Simulation summary

Within HSE06 + spin-orbit coupling, CB electrons in N2 W1 Zn1 in P6_3/mmc is found to have a highest power factor over relaxation time (300 K) of 17 ×10¹⁰ W/(m K² s), a highest power factor over relaxation time (600 K) of 47 ×10¹⁰ W/(m K² s) and a highest power factor over relaxation time (900 K) of 82 ×10¹⁰ W/(m K² s).
Within DFT (r2SCAN), alpha′-FeCo is found to have a net magnetic moment of 2.41 μB per atom. In experiments on it, the saturation moment per atom is 2.35 μB (CsCl type (B2), atomically ordered).
Holes in Ni1 Si1 Zr1 in Pnma was studied in HSE06 + spin-orbit coupling, where its Seebeck coefficient at 600 K (doping 1e+18 per cm³) equals -35 μV/K, its Seebeck coefficient at 600 K (doping 1e+19 per cm³) equals -34 μV/K, its Seebeck coefficient at 600 K (doping 1e+20 per cm³) equals -24 μV/K and its Seebeck coefficient at 600 K (doping 1e+21 per cm³) equals 48 μV/K.
K2 Mn1 P2 S6 in P2_1/c was studied in r2SCAN+rVV10, where its volume equals 24.1 Å³ per atom.
Within r2SCAN+U, Mg1 Ni4 O8 in R-3m (evaluated at temperature T = 300 K) is found to have a lattice thermal conductivity of 33 W/(m K), an isotopically pure lattice thermal conductivity of 34 W/(m K), a lattice thermal conductivity in 100 nm grains of 17 W/(m K), a lattice thermal diffusivity of 12 mm²/s, an isochoric heat capacity of 2.74 MJ/(m³ K) and a heat capacity weighted anharmonic linewidth percent of frequency of 0.64.
Within r2SCAN + spin-orbit coupling, NaNiIO6 in P312 (remark: The holes are so heavy that they may hop rather than move in bands, which the calculation assumes) is found to have a undoped Seebeck coefficient with scattering by density of states (900 K) of -291 μV/K.
Within DFT (r2SCAN), Li2 O6 Te1 Zr1 in R3 is found to have a largest longitudinal e of 0.45 C/m², a largest longitudinal d of 2.1 pC/N, a largest shear d of 3.9 pC/N, a size of hydrostatic d of 5.4 pC/N, a largest longitudinal g of 13.4 mV m/N and a largest thickness coupling k2 of 0.5 %.
Cr1 In1 Mn1 S4 in Imma (evaluated at temperature T = 300 K) was studied in DFT (r2SCAN), where its frequency below which heat is carried (50%) equals 41 cm-1 and its frequency below which heat is carried (90%) equals 127 cm-1.